Computed values

compound & symmetry & case & theory & result \\
\hline
Pd & - & under biaxial strain of +1% in the (001) plane & LDA & electronic density of states near the Fermi level (within about 0.2 eV) 2.121 states/eV per atom; ⟨v$_{F}$⟩ 2.975 10⁵ m/s \\
Ni4GeSi3 & R3 & +1.2% biaxial strain in the (0001) plane & GGA-PBEsol & electronic density of states near the Fermi level (within about 0.2 eV) 0.356 states/eV per atom; strain energy per atom 2.548 meV per atom; average in-plane stress (tensile positive) 2.945 GPa \\
Al2Ta3C5 & C2/m & - & LDA (VWN) & electronic density of states near the Fermi level (within about 0.2 eV) 0.186 states/eV per atom \\
CoPdTe$_{4}$ & P2/m, monoclinic & under biaxial strain of -2.4% in the (001) plane & GGA-PBE & electronic density of states near the Fermi level (within about 0.2 eV) 0.390 states/eV per atom \\
TlCu$_{4}$S$_{3}$ & P4/mmm, tetragonal & - & r²SCAN & electronic density of states near the Fermi level (within about 0.2 eV) 0.457 states/eV per atom \\
ordered Hf$_{0.5}$Ti$_{0.5}$Si & Pmn2$_{1}$, orthorhombic & under biaxial strain of -2.25% in the (001) plane & rSCAN & electronic density of states near the Fermi level (within about 0.2 eV) 0.252 states/eV per atom \\
FeCoPt2 & F-43m & - & revPBE & electronic density of states near the Fermi level (within about 0.2 eV) 1.011 states/eV per atom; ⟨v$_{F}$⟩ 2.764 10⁵ m/s; spin polarization near the Fermi level -51.24 %; largest atomic spin magnetic moment 2.999 μB \\
HfNiSi2 & Pmma & on the lattice of HfPtSi2 & GGA-PBEsol & electronic density of states near the Fermi level (within about 0.2 eV) 0.454 states/eV per atom \\
ScB$_{3}$N$_{4}$ & Pmm2, orthorhombic & lattice fixed to that of AlB$_{3}$N$_{4}$ & PBE+D3(BJ) & electronic density of states near the Fermi level (within about 0.2 eV) 0.165 states/eV per atom \\
tetragonal CuSmBiO₄ & I4mm, tetragonal & - & revTPSS & electronic density of states near the Fermi level (within about 0.2 eV) 0.693 states/eV per atom; spin polarization near the Fermi level 86.09 %; largest atomic spin magnetic moment 4.890 μB \\
Ge$_{2}$SbGaTe$_{5}$ & P3m1, trigonal & under biaxial strain of -0.75% in the (0001) plane & r²SCAN+rVV10 & electronic density of states near the Fermi level (within about 0.2 eV) 0.277 states/eV per atom \\
Cr$_{4}$CN$_{3}$ & Pmmm, orthorhombic & - & GGA-PBE & electronic density of states near the Fermi level (within about 0.2 eV) 0.796 states/eV per atom; spin polarization near the Fermi level 40.53 %; largest atomic spin magnetic moment 2.295 μB \\